{"formula": "Y2NbVO8", "sg": "I-4m2, No. 119", "case": "(110) in-plane biaxial strain of +0.5%", "xc": "PET-OMAD-S (machine-learned potential)", "energy relative to the unstrained cell [meV/atom]": 0.370, "mean in-plane stress, positive in tension [GPa]": 0.864}
{"formula": "FePt6In", "sg": "P4/mmm, No. 123", "xc": "LDA", "magnetic moment [μB per atom]": 0.5}
{"formula": "LaAlPAs", "sg": "Cm, No. 8", "xc": "HSE06", "theoretical band gap [eV]": 0.6}
{"formula": "CoIr2Ni3GeSi5", "sg": "Pmm2", "xc": "r²SCAN", "magnetic moment [μB per atom]": 0.1}